Simulation summary

With DFT-PBEsol, we obtain for Cu2Pt (No. 12) ((001) in-plane biaxial strain of +3%) a DOS within ~0.2 eV of EF of 0.451 states/eV per atom.

With DFT-PBEsol, we obtain for FeLaS3 (No. 221) a total magnetic moment per atom of 0.5 μ_B/atom.